Calculated properties

r2SCAN+U predicts that monoclinic CaCrF5 [C2/c] has an elastic constant (C11) of 194 GPa, an elastic constant (C12) of 19.2 GPa, an elastic constant (C13) of 61.4 GPa, an elastic constant (C22) of 148 GPa, an elastic constant (C23) of 50.8 GPa and an elastic constant (C33) of 132 GPa. DFT (r2SCAN) gives monoclinic Pt2AuGa4 [C2/m] an elastic constant (C44) of 45.9 GPa, an elastic constant (C55) of 47.4 GPa, an elastic constant (C66) of 6.5 GPa, an elastic constant (C15) of -4.9 GPa, an elastic constant (C25) of 5.6 GPa and an elastic constant (C35) of 0.2 GPa. DFT (r2SCAN) gives orthorhombic Sr3IrIn [Pmmn] an elastic constant (C11) of 51.1 GPa, an elastic constant (C12) of 17.5 GPa, an elastic constant (C13) of 24.8 GPa, an elastic constant (C22) of 33.0 GPa, an elastic constant (C23) of 5.3 GPa and an elastic constant (C33) of 40.5 GPa. r2SCAN+rVV10 predicts that orthorhombic Hg2CdTeSe2 [Cmc21] has an elastic constant (C11) of 66.7 GPa, an elastic constant (C12) of 42.4 GPa, an elastic constant (C13) of 35.2 GPa, an elastic constant (C22) of 65.6 GPa, an elastic constant (C23) of 36.0 GPa and an elastic constant (C33) of 78.9 GPa. DFT (r2SCAN) gives monoclinic Hf2Ta2C3 [C2/m] an elastic constant (C46) of -11.9 GPa. DFT (r2SCAN) gives tetragonal NbW5Mo2 [I4/mmm] an elastic constant (C11) of 512 GPa, an elastic constant (C12) of 180 GPa, an elastic constant (C13) of 179 GPa, an elastic constant (C33) of 514 GPa, an elastic constant (C44) of 120 GPa and an elastic constant (C66) of 119 GPa. r2SCAN+rVV10 gives C12H12N2O16Yb2 [P-1] an elastic constant (C24) of 6.9 GPa, an elastic constant (C25) of -14.9 GPa, an elastic constant (C26) of -14.4 GPa, an elastic constant (C34) of 3.0 GPa, an elastic constant (C35) of -20.7 GPa and an elastic constant (C36) of 9.3 GPa. DFT (r2SCAN) gives triclinic AgCuPd2F8 [P-1] an elastic constant (C44) of 16.5 GPa, an elastic constant (C55) of 39.3 GPa, an elastic constant (C66) of 16.4 GPa, an elastic constant (C14) of -6.7 GPa, an elastic constant (C15) of -1.5 GPa and an elastic constant (C16) of -6.0 GPa. DFT (r2SCAN) predicts that Y2Ni2Cu [C2/c] has an elastic constant (C44) of 25.6 GPa, an elastic constant (C55) of 36.8 GPa, an elastic constant (C66) of 21.4 GPa, an elastic constant (C15) of -12.5 GPa, an elastic constant (C25) of 12.8 GPa and an elastic constant (C35) of -3.8 GPa. r2SCAN+rVV10 predicts that monoclinic Cs6GaSb3 [P21/m] has an elastic constant (C11) of 25.8 GPa, an elastic constant (C12) of 7.7 GPa, an elastic constant (C13) of 8.2 GPa, an elastic constant (C22) of 30.8 GPa, an elastic constant (C23) of 10.7 GPa and an elastic constant (C33) of 26.1 GPa. r2SCAN+rVV10 gives triclinic C8H9NO4S [P-1] an elastic constant (C45) of 0.3 GPa, an elastic constant (C46) of -4.5 GPa and an elastic constant (C56) of 2.2 GPa. r2SCAN+U predicts that monoclinic CeAsO3 [P21/c] has an elastic constant (C46) of 3.4 GPa. DFT (r2SCAN) gives monoclinic Ca8AgSn2 [C2/m] an elastic constant (C11) of 41.5 GPa, an elastic constant (C12) of 22.1 GPa, an elastic constant (C13) of 14.2 GPa, an elastic constant (C22) of 57.6 GPa, an elastic constant (C23) of 22.1 GPa and an elastic constant (C33) of 42.3 GPa. r2SCAN+rVV10 gives monoclinic tetrabromosilane [P21/c] an elastic constant (C44) of 5.8 GPa, an elastic constant (C55) of 5.2 GPa, an elastic constant (C66) of 5.5 GPa, an elastic constant (C15) of 1.5 GPa, an elastic constant (C25) of -1.1 GPa and an elastic constant (C35) of 0.5 GPa. r2SCAN+U predicts that trigonal AgCoInF6 [P-31c] has an elastic constant (C11) of 106 GPa, an elastic constant (C12) of 68.5 GPa, an elastic constant (C13) of 40.0 GPa, an elastic constant (C33) of 40.8 GPa, an elastic constant (C44) of 13.9 GPa and an elastic constant (C15) of 5.0 GPa. DFT (r2SCAN) predicts that tetragonal Ni5Te4 [I4/m] has an elastic constant (C16) of -2.4 GPa. DFT (r2SCAN) gives tetragonal Co3Pt4Cu [P4/mmm] an elastic constant (C11) of 437 GPa, an elastic constant (C12) of 94.6 GPa, an elastic constant (C13) of 167 GPa, an elastic constant (C33) of 302 GPa, an elastic constant (C44) of 113 GPa and an elastic constant (C66) of 38.9 GPa. DFT (r2SCAN) predicts that hexagonal Hf3RhPd2Ga3 [P-6] has an elastic constant (C11) of 269 GPa, an elastic constant (C12) of 117 GPa, an elastic constant (C13) of 121 GPa, an elastic constant (C33) of 217 GPa and an elastic constant (C44) of 89.9 GPa. r2SCAN+U predicts that AgMnAs2O7 [C2] has an elastic constant (C11) of 204 GPa, an elastic constant (C12) of 61.5 GPa, an elastic constant (C13) of 86.6 GPa, an elastic constant (C22) of 121 GPa, an elastic constant (C23) of 83.0 GPa and an elastic constant (C33) of 159 GPa. DFT (r2SCAN) gives orthorhombic La2Ag4Zn3 [Fmmm] (remark: elastically unstable) an elastic constant (C44) of 38.9 GPa, an elastic constant (C55) of -26.2 GPa and an elastic constant (C66) of 30.4 GPa. r2SCAN+rVV10 gives C11H10O3N2S [Cm] an elastic constant (C44) of 1.3 GPa, an elastic constant (C55) of 12.8 GPa, an elastic constant (C66) of 2.8 GPa, an elastic constant (C15) of 8.5 GPa, an elastic constant (C25) of -2.0 GPa and an elastic constant (C35) of 1.2 GPa. DFT (r2SCAN) predicts that YAl3Ge3 [R-3] has an elastic constant (C11) of 141 GPa, an elastic constant (C12) of 47.9 GPa, an elastic constant (C13) of 31.4 GPa, an elastic constant (C33) of 108 GPa, an elastic constant (C44) of 41.8 GPa and an elastic constant (C14) of 1.4 GPa. DFT (r2SCAN) gives monoclinic Sc8Co2Ru [C2/m] an elastic constant (C11) of 127 GPa, an elastic constant (C12) of 64.7 GPa, an elastic constant (C13) of 63.8 GPa, an elastic constant (C22) of 126 GPa, an elastic constant (C23) of 65.6 GPa and an elastic constant (C33) of 129 GPa. DFT (r2SCAN) predicts that monoclinic Y2CuGa [P21/m] has an elastic constant (C11) of 106 GPa, an elastic constant (C12) of 53.2 GPa, an elastic constant (C13) of 40.1 GPa, an elastic constant (C22) of 113 GPa, an elastic constant (C23) of 59.4 GPa and an elastic constant (C33) of 97.1 GPa.